Calculated properties

Calculations on an O atom (bonded to 1 In, 1 Ga and 2 Zn at 1.84 to 2.33 Å) in amorphous InGaZnO_x (In/Ga/Zn molar ratio 2/1/2) (pristine, quenched model 5) with r2SCAN with semicore states (remark: such values missed their lab check; a learned potential made the glass) yield a ¹⁷O quadrupole coupling C_Q (eQV_zz/h) of 4.11 MHz.

With scalar-relativistic LDA, we obtain for an isolated system of one neutral rhenium atom and one neutral osmium atom (lowest state found, referenced to the free atoms) (remark: not checked against measurements; lacks spin-orbit coupling, which matters here) a V(r = 1.1 Å) of 166.3 eV, a V(r = 1.2 Å) of 97.89 eV, a V(r = 1.3 Å) of 55.59 eV, a V(r = 1.4 Å) of 29.62 eV, a V(r = 1.5 Å) of 13.79 eV and a V(r = 1.6 Å) of 4.283 eV.

With HSE06 ΔSCF on r2SCAN geometries, we obtain for an O atom (neighbours Ga at 1.87 Å (which has 4 O), Ga at 1.89 Å (4 O), Ga at 2.04 Å (5 O); 3.32 Å from the defect) at an O vacancy with one H 2.5 Å away (charge -1; as H on metal; the missing O was bonded to 2 Ga and 2 Zn; the metals nearest to the vacant site are Zn at 1.6 Å, Ga at 2.1 Å, Ga at 2.2 Å, Zn at 2.4 Å and Ga at 3.6 Å) in non-crystalline Ga-Zn oxide of metal composition Ga:Zn = 2:1 (remark: not checked against measurements; a learned potential made the glass; metals trap two of the electrons; without the cell's charged background, about 0.2 eV higher per unit of positive charge) an O 1s XPS binding energy shift vs. the mean over O atoms in the defect-free film of 0.07 eV.

Calculations on gaseous AsH(NEtMe)2 (name: bis(ethylmethylamino)arsine) with binary-encounter-Bethe (BEB) theory on Hartree-Fock orbitals with an ωB97M-V threshold (remark: not checked against measurements) yield a total electron ionization cross section at 50 eV of 23.1 Å², a total electron ionization cross section at 70 eV of 24.5 Å², a total electron ionization cross section at 100 eV of 23.9 Å², a total electron ionization cross section at 200 eV of 18.9 Å², a total electron ionization cross section at 500 eV of 11.0 Å² and a total electron ionization cross section at 1000 eV of 6.65 Å².

Calculations on CoCl2 on Co/Si-terminated CoSi(100) with 13.7 preadsorbed Si atoms per nm² (surface cell area 1.17 nm²) with optB88-vdW//rev-vdW-DF2 (remark: the same calculation in rev-vdW-DF2 missed its lab check on clean surfaces; it may split as it lands) yield an Ead (negative = bound) of -3.58 eV and a ΔE_ads relative to the clean surface (positive = weaker adsorption) of 0.27 eV.

Calculations on rhodium diffusing by the vacancy mechanism in Ni3Si [Pm-3m] (occupying the Ni lattice site, associated with a missing Ni atom) with RPBE on r2SCAN geometries (remark: not checked against measurements; an upper bound; activation energies built on it missed their lab check) yield a migration energy for three-dimensional diffusion of 1.02 eV and a highest saddle-point energy for solute jumps, relative to the most stable solute–vacancy pair of 0.92 eV.

Calculations on a cluster of 5 bismuth atoms on hydroxylated monoclinic HfO2(-111) with terminal and bridging OH densities of 2.3 and 2.3 per nm² (lowest-energy structure found, unreacted with the surface) with GGA-PBEsol (remark: the same calculation in r2SCAN+rVV10 missed its lab check) yield an Eb = [n E_adatom/slab − E_cluster/slab − (n − 1) E_slab]/n of 1.66 eV, a detachment energy of one atom to an isolated adatom of 1.17 eV, a binding energy per atom relative to free atoms (positive = bound) of 2.39 eV and a fragmentation energy into adsorbed clusters of 3 and 2 atoms of 1.67 eV.

Calculations on an O atom (bonded to 2 In and 1 Ga at 1.87 to 2.23 Å) in amorphous InGaZnO_x (In/Ga/Zn molar ratio 1/3/2) (pristine, quenched model 8) with LAK on r2SCAN geometries (remark: such values missed their lab check; a learned potential made the glass) yield a ¹⁷O quadrupole coupling C_Q (eQV_zz/h) of 5.37 MHz.

With B3LYP-D4/C-PCM with no outer waters, we obtain for aqueous [Ce(C4H4O6)(OH)(H2O)4]⁺ (dodecahedral, singlet, ligand bound by 1 alcohol OH and 2 carboxyl O, protonated at alcohol O and coordinated alcohol O; ligand, in any protonation state: L-tartrate) a d_min(Ce–O_carboxyl) of 2.282 Å, a longest Ce–O(carboxyl) bond length of 2.339 Å, a bond length from Ce to the ligand's alcohol OH of 2.594 Å, a cerium–hydroxide bond length of 2.074 Å, a shortest Ce–Ow bond distance of 2.507 Å and a longest Ce–O(H2O) bond of 2.547 Å.

With PW6B95-D3(BJ)//ωB97X-D3(BJ), we obtain for the gas-phase protolysis TaH3Cp2 + CH3C(O)OH → TaH2(CH3C(O)O)Cp2 + H2 (remark: the same calculation in ωB97M-V missed its lab check on activation energies; part of the path wasn't followed, so the barrier may be higher) an enthalpy barrier at 298 K with respect to the free reactants on the singlet potential energy surface of 79.4 kJ mol⁻¹.

With r2SCAN molecular dynamics, we obtain for the recoil ejection of Ga(OH) from the surface of GaN(10-10) slab whose top Ga atoms each carry one OH and whose top N atoms each carry one H (COM kick to Ga(OH) along the outward normal, E_recoil = 12.06 eV, 3 Ga-N bonds to slab, group's Ga at depth 2.15 Å from topmost atom, A_cell = 0.99 nm², T = 0 K, one run) a potential energy change at 139.3 fs of 8.72 eV.

Calculations on the reactant complex (RC) for the ligand-exchange reaction Mo(CH3)3Cl2 + Al(CH3)3 → Mo(CH3)4Cl + Al(CH3)2Cl in the gas phase (doublet state) with ωB97X-D3(BJ) yield a d(Al–Cl) for the bond formed by the reaction of 2.51 Å and a MBO(Al–Cl) for the bond formed during the reaction of 0.33.